Simulation summary

Formula; Symmetry; Case; Method; Remark; Result
Bi3SbTe6; Cm; -; HSE06@PBE; -; theoretical direct gap Eg,dir 0.431 eV
InS; C2/m; neutral vacancy on the In sublattice (V_In), +1% biaxial (001) strain, 36-atom supercell, In-rich conditions; PET-OMat-S (machine-learned potential); doubtful: it includes the strain energy of another functional's geometry; energy of formation 1.65 eV